First-principles data

RPA@PBEsol run on TaPtNi2 in P4/mmm (remark: doubtful: it includes the strain energy of another functional's geometry) finished: formation energy = -0.4 eV per atom